| Compound | Space group | Method | States at Fermi level with spin-orbit coupling [per eV per atom] |
|---|---|---|---|
| Ti3Au2Ga | P4/mmm | r2SCAN meta-GGA | 0.56 |